First-principles data

| formula | system | functional | remark | C_Q (e²qQ/h) of ¹⁷O [MHz] |
|---|---|---|---|---|
| amorphous InGaZnO4 of low density (5.24 g/cm³) | O atom (bonded to 2 Ga and 1 Zn; 3.81 Å from the defect) at an O vacancy (charge +2; the missing O was bonded to 1 In, 1 Ga and 1 Zn; nearest metals In at 2.5 Å, Zn at 2.7 Å, Ga at 2.8 Å, Zn at 3.0 Å and In at 3.1 Å) | HSE06 on r2SCAN geometries | such values missed their lab check; a learned potential made the glass | 5.01 |